Simulation summary

With r²SCAN, we obtain for Be₄SO₃ (space group Imma, #74) an E_onset (α = 10 μm⁻¹) of 6.971 eV, a reflectivity at 589 nm of 9.920 %, a real part of the complex refractive index at 589 nm of 1.919, an optical constant k at λ = 589 nm of 0.000, a real part of the complex refractive index at 193 nm of 2.353 and an optical constant k at λ = 193 nm of 0.047. With LDA, we obtain for VMn₂Zn intermetallic (space group P4/mmm, #123) (remark: doubtful) a computed bandgap energy of 0.00 eV.